crystal; space group; functional; density of states within about 0.2 eV of the Fermi level [states/eV per atom]
MgLaGa2Al; I-4m2; r2SCAN+SOC; 0.461